First-principles data

Within PBEsol+SOC, Cu4SnIn (F-43m, no. 216) is found to have a computed band gap of 0.00 eV.